First-principles data

r2SCAN+rVV10 gives MgCd3Se4 (P-43m, no. 215) a Vzz at the Mg nucleus of 0.00 ×10²¹ V/m², a Vzz at the Cd nucleus of 1.18 ×10²¹ V/m², an EFG asymmetry parameter η at the Cd site of 0.00, a Vzz at the Se nucleus of -6.15 ×10²¹ V/m² and an EFG asymmetry parameter η at the Se site of 0.00.
r2SCAN gives Mg3In7 (C2/m, no. 12) a B0 of 46 GPa.
r2SCAN+rVV10 predicts that Ag2InAlTe4 (I-4, no. 82) has a hole effective mass in the ab plane of 0.67 m₀ and a hole mass parallel to the c-axis of 0.52 m₀.
r2SCAN predicts that Ca3PtZn8 (R-3m, no. 166) has an average atomic basin volume of calcium from Bader analysis of 13.9 Å^3, an average atomic basin volume of platinum from Bader analysis of 27.2 Å^3 and an average atomic basin volume of zinc from Bader analysis of 18.4 Å^3.